First-principles data

compound	system	theory	remark	result
amorphous gallium-zinc oxide (5:1 Ga:Zn)	Ga atom (bonded to 5 O; to 4 O without the defect; 2.33 Å from the defect) at an O vacancy holding one H (charge +1; as H on metal; the missing O was bonded to 3 Ga; nearest metals Ga at 1.6 Å, Ga at 1.9 Å, Ga at 2.3 Å, Ga at 3.2 Å and Ga at 3.6 Å)	LAK on r²SCAN geometries	such values missed their lab check; a learned potential made the glass; includes a lasting rearrangement of the glass	⁷¹Ga NMR quadrupolar coupling parameter C_Q 20.3 MHz
Ga2O3 in the amorphous phase	Ga atom (bonded to 4 O; 3.71 Å from the defect) at interstitial H (charge +1; as a hydroxyl; nearest metals Ga at 2.4 Å, Ga at 2.4 Å, Ga at 2.6 Å, Ga at 2.7 Å and Ga at 3.4 Å)	r2SCAN	such values missed their lab check; a learned potential made the glass	⁷¹Ga NMR quadrupolar coupling parameter C_Q 10.8 MHz; EFG asymmetry parameter η 0.21
amorphous indium-gallium oxide (1:1 In:Ga)	Ga atom (bonded to 4 O at 1.86 to 1.89 Å) (the lower in coupling of 2 such), defect-free, melt-quenched sample 5	r²SCAN with semicore states	such values missed their lab check; a learned potential made the glass; the sign means little, as η is near 1	⁷¹Ga NMR quadrupolar coupling parameter C_Q -14.1 MHz
amorphous indium-gallium oxide (1:5 In:Ga)	Ga atom (bonded to 5 O at 1.89 to 2.29 Å), defect-free, melt-quenched sample 8	LAK on r²SCAN geometries	such values missed their lab check; a learned potential made the glass	⁷¹Ga NMR quadrupolar coupling parameter C_Q -14.6 MHz
amorphous gallium-zinc oxide (1:1 Ga:Zn)	Ga atom (bonded to 4 O; 3.66 Å from the defect) at interstitial H (charge +1; as a hydroxyl; nearest metals Zn at 2.3 Å, Ga at 2.3 Å, Zn at 2.4 Å, Ga at 2.6 Å and Ga at 2.6 Å)	HSE06 on r²SCAN geometries	such values missed their lab check; a learned potential made the glass	⁷¹Ga NMR quadrupolar coupling parameter C_Q -9.2 MHz
amorphous indium gallium zinc oxide with an atomic ratio of In:Ga:Zn = 1:4:1	Ga atom (neighbours O at 1.83, 1.83, 1.86 and 1.97 Å; nearest metal Zn at 3.08 Å; 2.37 Å from the defect) at interstitial H (charge +1; as a hydroxyl; nearest metals Ga at 2.4 Å, Ga at 2.4 Å, Ga at 2.7 Å, In at 3.1 Å and Ga at 3.1 Å)	HSE06 on r²SCAN geometries	such values missed their lab check; a learned potential made the glass	⁷¹Ga NMR quadrupolar coupling parameter C_Q 26.9 MHz; EFG asymmetry parameter η 0.30
amorphous indium-gallium oxide (1:2 In:Ga)	Ga atom (neighbours O at 1.80, 1.85 and 1.90 Å; H at 1.66 Å; nearest metal Ga at 3.07 Å; 1.66 Å from the defect) at an O vacancy holding one H (charge +1; as H on metal; the missing O was bonded to 1 In and 2 Ga; nearest metals Ga at 1.7 Å, In at 2.2 Å, Ga at 2.4 Å, In at 3.2 Å and Ga at 3.6 Å)	HSE06 on r²SCAN geometries	such values missed their lab check; a learned potential made the glass	⁷¹Ga NMR quadrupolar coupling parameter C_Q -19.4 MHz; EFG asymmetry parameter η 0.71
amorphous gallium-zinc oxide (2:1 Ga:Zn)	Ga atom (bonded to 4 O; 2.53 Å from the defect) at an O vacancy holding two H (charge +2; as one H on metal and a hydroxyl; the missing O was bonded to 2 Ga and 2 Zn; nearest metals Ga at 1.9 Å, Zn at 1.9 Å, Ga at 2.4 Å, Zn at 2.5 Å and Zn at 3.3 Å)	LAK on r²SCAN geometries	such values missed their lab check; a learned potential made the glass	⁷¹Ga NMR quadrupolar coupling parameter C_Q -12.5 MHz
amorphous In-Ga-Zn oxide (In:Ga:Zn = 1:2:1)	Ga atom (bonded to 4 O at 1.80 to 1.88 Å), defect-free, quenched sample 8	r²SCAN with semicore states	such values missed their lab check; a learned potential made the glass; the sign means little, as η is near 1	⁷¹Ga NMR quadrupolar coupling parameter C_Q -21.1 MHz
amorphous indium gallium zinc oxide with an atomic ratio of In:Ga:Zn = 2:3:1	Ga atom (bonded to 5 O; 3.53 Å from the defect) at an O vacancy holding one H (charge -1; as H on metal; the missing O was bonded to 1 In, 2 Ga and 1 Zn; nearest metals In at 1.6 Å, Ga at 2.0 Å, Ga at 2.1 Å, Zn at 2.7 Å and Ga at 3.5 Å)	r2SCAN	such values missed their lab check; a learned potential made the glass; it may ionize in a larger cell; metals trap two of the electrons, and in HSE06 such forms are almost never as stable as charge +1	⁷¹Ga NMR quadrupolar coupling parameter C_Q 8.4 MHz; EFG asymmetry parameter η 0.54
amorphous gallium-zinc oxide (1:2 Ga:Zn)	Ga atom (bonded to 4 O; 3.85 Å from the defect) at an O vacancy (charge 0; the missing O was bonded to 2 Ga and 1 Zn; nearest metals Zn at 1.5 Å, Ga at 1.9 Å, Ga at 2.4 Å, Ga at 2.9 Å and Zn at 3.2 Å)	LAK on r²SCAN geometries	such values missed their lab check; a learned potential made the glass; includes a lasting rearrangement of the glass	⁷¹Ga NMR quadrupolar coupling parameter C_Q 23.1 MHz
amorphous InGaZnO4 (cooled at 3 K/ps)	Ga atom (bonded to 5 O; 3.59 Å from the defect) at interstitial H (charge +1; as a hydroxyl; nearest metals In at 2.6 Å, In at 2.6 Å, In at 2.6 Å, Zn at 2.7 Å and Zn at 3.0 Å)	LAK on r²SCAN geometries	such values missed their lab check; a learned potential made the glass	⁷¹Ga NMR quadrupolar coupling parameter C_Q -17.6 MHz